Calculated properties

Within HISS, CdC4N2H4Cl2(100) in No. 12 (17.3 Å thin film) is found to have a VBM depth below vacuum of 7.79 eV.
Within HSE06 hybrid DFT, N3WY(010) in No. 26 (17.7 Å thin film) is found to have a VBM depth below vacuum of 5.47 eV.
Within SG4, ordered Rb0.5K0.5AgTe(11-20) in No. 164 (9.5 Å thin film) is found to have a VBM depth below vacuum of 4.28 eV.
A sheet of Mn2SnS6 in C2/m (1 layer) was studied in HISS, where its VBM depth below vacuum equals 6.70 eV.
Within GGA-PBEsol, the (11-20) surface of AcTlSe2 in R-3m (4.5 Å film) is found to have a VBM depth below vacuum of 4.59 eV.
Within r2SCAN+D3(BJ), a sheet of Zr2SSe3 in Pmn21 (4 layers) (remark: doubtful) is found to have a VBM depth below vacuum of 5.81 eV.
Within GGA-PBEsol, BrHOSr(010) in No. 12 (4.2 Å thin film) is found to have a VBM depth below vacuum of 6.06 eV.
Ge replacing Sn (Ge_Sn) in a sheet of O4PtSn (16.7% Ge-doped) was studied in mBEEF, where its VBM depth below vacuum equals 7.86 eV.
A nanosheet of BiGaSb2Te6 in No. 1 (1 layer thick) was studied in v2-sregTM (remark: doubtful), where its VBM depth below vacuum equals 5.31 eV.
F6SrTi(11-20) in No. 166 (10.7 Å thin film) was studied in DFT-LDA, where its VBM depth below vacuum equals 9.42 eV.
Br6Rb2Te(101) in No. 87 (12.4 Å thin film) was studied in TASK, where its VBM depth below vacuum equals 6.33 eV.
Within TM, a nanosheet of Br6CdMn2 in No. 12 (2-layer) is found to have a VBM depth below vacuum of 6.17 eV.
AgBSe2(110) in No. 122 (6.0 Å thin film) was studied in r2SCAN+D3(BJ)-ATM, where its VBM depth below vacuum equals 5.68 eV.
MgSb2Sr2(110) in No. 36 (9.2 Å thin film) was studied in r2SCAN meta-GGA, where its VBM depth below vacuum equals 3.16 eV.
Within DFT-LDA, AsCsH2(010) in No. 8 (14.8 Å thin film) is found to have a VBM depth below vacuum of 3.60 eV.
Ca3N2(11-20) in No. 164 (5.8 Å thin film) was studied in HSE06 hybrid DFT, where its VBM depth below vacuum equals 3.41 eV.